LiO8P3 (C2/m)
functional: SCAN
remark: doubtful
electron effective mass m*: 0.75 m_e

Pb3ZrTiRuO9 (Amm2), +1.2% biaxial strain in the (100) plane
functional: r2SCAN
lattice constant a: 3.989 angstrom
b-axis lattice constant: 5.756 angstrom
lattice parameter c: 17.48 angstrom
volumetric mass density: 8.324 g cm⁻³
mean nearest-neighbour distance: 2.053 angstrom
shortest bond length from Zr to its first coordination sphere: 2.028 angstrom

BiCu3 (R-3m)
functional: r2SCAN
volume: 15.7 Å³/atom

Al2GaRu12 (I4/m)
functional: TM
density of states within about 0.4 eV of the Fermi energy: 1.176 states/eV per atom

AlH6KOs (P312)
functional: MS2
electron effective mass m*: 0.87 m_e

Pt2NiSn (P4/mmm)
functional: GAM
bulk modulus B_0: 167 GPa

Ta2MnCuPt12 (I4/mmm), +1% biaxial strain in the (001) plane, other dimensions held
functional: PET-OMat-S (machine-learned potential)
elastic strain energy: 4.708 meV/atom
avg. in-plane stress (+ = tension): 4.696 GPa

Ga2Mo3 (P4/mbm)
functional: SOGGA11
volume: 15.5 Å³/atom

O8S3Te (C2)
functional: RS-DDH
calculated minimum vertical band gap: 4.886 eV

BaH5RhSr (Imm2), +2.4% strain applied along the [100] axis
functional: SevenNet-l3i5 (machine-learned potential)
elastic strain energy: 1.115 meV/atom
uniaxial stress (tension positive): 0.961 GPa

Os4O5 (Cmcm), on the lattice of Fe4O5
functional: HSE06
density of states within about 0.4 eV of the Fermi energy: 0.390 states/eV per atom

Ga4N3P (Cm)
functional: PBEsol
E_form: -0.35 eV/atom

Nb7Ta4 (P-1), -1.5% (001) biaxial strain
functional: r2SCAN
distance from Nb to its farthest first-shell neighbor: 2.918 angstrom
out-of-plane strain ε_⊥ for the (001) orientation: 2.030 %

Bi5GeS4 (I4/m)
functional: SevenNet-l3i5 (machine-learned potential)
E_form: -0.13 eV/atom

BrCu3I2 (Imm2)
functional: GFN1-xTB (tight binding)
lowest zone-center optical phonon frequency (negative if imaginary): 54.09 cm-1

IrAlO4 (I41md)
functional: r2SCAN
density of states within about 0.4 eV of the Fermi energy: 0.305 states/eV per atom

MgZnMo2N4 (P-3m1), -3.6% uniaxial strain along [0001]
functional: PBEsol
electron effective mass m*: 0.50 m_e

PbTi3O7 (P21/m), -1.5% uniaxial strain along [010]
functional: PBEsol
volume: 12.0 Å³/atom

In2Ni5 (Cccm), +1.5% (001) biaxial strain
functional: PET-OMat-S (machine-learned potential)
volume: 13.9 Å³/atom

MnPd8 (I4/mmm), ferromagnetic (101) sheets with alternating magnetization
functional: r2SCAN
density of states within about 0.4 eV of the Fermi energy: 1.167 states/eV per atom
highest spin magnetic moment among all atomic sites: 4.287 μ_B

GeSi13 (Cm), at 1.5 GPa
functional: WC
calculated minimum vertical band gap: 0.604 eV

P4Pb3 (P-43m)
functional: r2SCAN
volume: 27.6 Å³/atom

ordered AgAl0.5Ga0.5S0.5Te1.5 (P1)
functional: SOGGA11-X
calculated minimum vertical band gap: 3.430 eV

Ba5Mg (P-62m)
functional: HISS
remark: without LO-TO splitting
top zone-centre optical mode: 86 cm-1

BaCa5O6 (C2/m)
functional: r2SCAN
volume: 15.1 Å³/atom

Li2Se3Si (Cmc2_1)
functional: PBEsol
remark: doubtful
directionally averaged hole effective mass (harmonic mean): 1.028 m_e

Nb3Co2Rh (Cm), at 3 GPa
functional: vdW-DF-C09
density of states within about 0.4 eV of the Fermi energy: 1.068 states/eV per atom

Nb2Sn3Te10 (C2/m)
functional: rVV10
density of states within about 0.4 eV of the Fermi energy: 0.601 states/eV per atom

Au2CuMg3Y3 (P-62m), +1.2% (11-20) biaxial strain
functional: r2SCAN
volume: 22.4 Å³/atom

In4LaRh2Y (C2/m), at 1.5 GPa
functional: optB88-vdW
density of states within about 0.4 eV of the Fermi energy: 0.512 states/eV per atom

Hg5MgS3Se3 (P3m1)
functional: PET-OMat-S (machine-learned potential)
lowest zone-center optical phonon frequency (negative if imaginary): 17.70 cm-1

Mo3Nb4Ni2 (P-3m1)
functional: OFR2
density of states within about 0.2 eV of the Fermi energy: 1.127 states/eV per atom